First-principles data

[r²SCAN+U+rVV10] TiLi6I8 in R-3m: atomic volume = 28.2 Å³ per atom
[r²SCAN] Zn9AgRh2 in P4/mmm: atomic volume = 13.9 Å³ per atom
[r²SCAN] LiNa2F3 in Immm: atomic volume = 10.8 Å³ per atom
[r²SCAN] Au7Cu2 in P-62m: atomic volume = 16.4 Å³ per atom
[r²SCAN+U] Ni2PbRb3F9 in P-3m1: atomic volume = 15.9 Å³ per atom
[r²SCAN+rVV10] InHg2RbBr8 in P-1: atomic volume = 33.2 Å³ per atom
[r²SCAN] AuCo6Y12 in Im-3: atomic volume = 23.7 Å³ per atom
[r²SCAN+rVV10] C16H18S2 in P-1: atomic volume = 9.2 Å³ per atom
[r²SCAN+rVV10] Rb2LiPSe4 in Fddd: atomic volume = 30.5 Å³ per atom
[r²SCAN] SnP4O11 in P21/c: atomic volume = 15.4 Å³ per atom
[r²SCAN] Zn4NbHf5 in P4/mmm: atomic volume = 18.2 Å³ per atom
[r²SCAN] Tl2HAsO4 in P1: atomic volume = 17.7 Å³ per atom
[r²SCAN] IrMo5Nb6 in Immm: atomic volume = 16.6 Å³ per atom
[r²SCAN] CaPd2Zn in R-3m: atomic volume = 19.6 Å³ per atom
[r²SCAN] Nb2WMo in P4/mmm: atomic volume = 16.7 Å³ per atom
[r²SCAN] YHfNi10 in Pmmm: atomic volume = 12.8 Å³ per atom